Simulation summary

FGdMoO$_4$ (P2$_1$/c, No. 14) | r2SCAN+U | density: 5.51 g cm⁻³ | decomposition energy ΔE$_d$ (compound minus competing phases): -4 meV/atom
LaCu$_2$Sb$_2$ (lanthanum copper antimonide) (Cmcm, No. 63) | r2SCAN | density: 7.54 g cm⁻³ | decomposition energy ΔE$_d$ (compound minus competing phases): 53 meV/atom | cohesive energy: 3.98 eV per atom | DOS at E$_F$: 0.25 per eV per atom
Ti4TaAl3 (P4/mmm) | r2SCAN | density: 5.73 g cm⁻³ | decomposition energy ΔE$_d$ (compound minus competing phases): 34 meV/atom | cohesive energy: 5.02 eV per atom | DOS at E$_F$: 0.67 per eV per atom
BP$_2$Ru$_3$Sc$_3$ (P$\bar{6}$2m, No. 189) | r2SCAN | density: 6.69 g cm⁻³ | decomposition energy ΔE$_d$ (compound minus competing phases): -54 meV/atom | cohesive energy: 6.03 eV per atom | DOS at E$_F$: 0.19 per eV per atom